In-doped wurtzite AlN with In on 33.3% of cation sites ((0001) film, -3% biaxial strain, one Al32In16N48 SQS) was studied in r2SCAN+rVV10 (remark: this method missed its lab check), where its kt2 (electromechanical coupling) equals 2.1 %. Within GGA-PBEsol, Zr-doped wurtzite AlN with Zr on 6.25% of cation sites and charge-compensating vacancies on 2.08% of cation sites ((0001) film, +1% biaxial strain, one Al44Zr3N48 SQS) (remark: the same calculation in r2SCAN+rVV10 missed its lab check) is found to have a kt2 (electromechanical coupling) of 15.9 %. Within HSE, wurtzite GaN with Lu on 25% of the cation sites (stress-free, one quasi-random Ga36Lu12N48 cell) (remark: not checked against measurements) is found to have a kt2 (electromechanical coupling) of 7.5 %. Within GGA-PBEsol, wz-AlN:Mg,Si with 8.33% Mg and 8.33% Si as percentages of all cation sites ((0001) film, +1% biaxial strain, one Al40Mg4Si4N48 SQS) (remark: the same calculation in r2SCAN+rVV10 missed its lab check) is found to have a kt2 (electromechanical coupling) of 10.3 %. wz-Al0.67Sc0.33N:Zn,Ti with 4.17% Zn and 4.17% Ti as percentages of all cation sites (fully relaxed Al28Sc16Ti2Zn2N48 supercell, one special quasi-random structure) was studied in GGA-PBEsol (remark: the same calculation in r2SCAN+rVV10 missed its lab check), where its kt2 (electromechanical coupling) equals 27.1 %. wz-GaN:Mg,Zr with 16.7% Mg and 16.7% Zr as percentages of all cation sites ((0001) film, 0% biaxial strain, one Ga32Mg8Zr8N48 SQS) was studied in r²SCAN (remark: not checked against measurements), where its kt2 (electromechanical coupling) equals 9.1 %. wz-AlN:Zn,Si with 25% Zn and 25% Si as percentages of all cation sites (fully relaxed Al24Zn12Si12N48 supercell, one special quasi-random structure) was studied in r²SCAN (remark: the same calculation in r2SCAN+rVV10 missed its lab check), where its kt2 (electromechanical coupling) equals 3.0 %. wz-AlN:Mg,Zr with 8.33% Mg and 8.33% Zr as percentages of all cation sites ((0001) film, -3% biaxial strain, one Al40Mg4Zr4N48 SQS) was studied in GGA-PBEsol (remark: the same calculation in r2SCAN+rVV10 missed its lab check), where its kt2 (electromechanical coupling) equals 5.0 %.